Computed values

Within r2SCAN with spin–orbit coupling, TlNbO4 (P2/c) is found to have a spin splitting ΔEVB of 0.00 meV, an α (VB spin splitting) of 0.00 eV Å, a conduction band spin-splitting energy of 0.00 meV and a CB spin-splitting coefficient α of 0.00 eV Å.